First-principles data

When Ca on Al's site next to Ca on Al's site in wurtzite AlN (P63mc) (charge +1, spin 3/2, about C1 symmetry, nucleus: N with 2 Al at 1.85 to 1.86 Å and 2 Ca at 2.22 to 2.28 Å, with the most spin) is calculated with DFT-HSE06 (remark: the ground state is unsure), the isotropic part of the nitrogen-14 hyperfine tensor is 5.50 MHz, the ¹⁴N dipolar HFCC A_dip (A∥ = A_iso + 2A_dip) is 12.0 MHz, the quadrupolar coupling constant CQ for nitrogen-14 is 6.10 MHz, the asymmetry parameter η is 0.30, the local spin population from Voronoi analysis is 0.792 electrons and the PAW-sphere s spin population of the atom is 0.016 electrons.
We ran DD-PBE0 on HSE06 geometries on the vacancy-indium pair (Va_Ga–In_Ga) in hexagonal GaN (charge -2, spin 1/2, about Cs symmetry, nucleus: N with 2 Ga at 1.90 Å and 1 In at 2.07 Å, with the most spin) and found that its isotropic part of the nitrogen-14 hyperfine tensor is 36.8 MHz, its ¹⁴N dipolar HFCC A_dip (A∥ = A_iso + 2A_dip) is 36.7 MHz, its quadrupolar coupling constant CQ for nitrogen-14 is 3.88 MHz and its local spin population from Voronoi analysis is 0.799 electrons.
We ran DFT-HSE06 on the oxygen-magnesium pair (O_N–Mg_B) in h-BN (No. 194) (at the measured lattice, charge +1, spin 1/2, about Cs symmetry, nucleus: N with 3 B at 1.44 to 1.45 Å, 2.43 Å from the atom with the most spin, mean of 2 alike, the higher in isotropic coupling's size of 2 such) and found that its isotropic part of the nitrogen-14 hyperfine tensor is 5.30 MHz, its ¹⁴N dipolar HFCC A_dip (A∥ = A_iso + 2A_dip) is 1.72 MHz, its quadrupolar coupling constant CQ for nitrogen-14 is 0.18 MHz, its asymmetry parameter η is 0.84, its local spin population from Voronoi analysis is 0.027 electrons and its PAW-sphere s spin population of the atom is 0.002 electrons.
We ran DFT-HSE06 on interstitial iridium in β-Si3N4 (charge +2, spin 1/2, about Ci symmetry, nucleus: N with 3 Si at 1.78 to 1.80 Å and 1 Ir at 2.26 Å, 2.26 Å from the atom with the most spin, mean of 2 alike) and found that its isotropic part of the nitrogen-14 hyperfine tensor is 1.72 MHz, its ¹⁴N dipolar HFCC A_dip (A∥ = A_iso + 2A_dip) is 0.32 MHz, its quadrupolar coupling constant CQ for nitrogen-14 is 0.81 MHz, its asymmetry parameter η is 0.79 and its local spin population from Voronoi analysis is 0.001 electrons.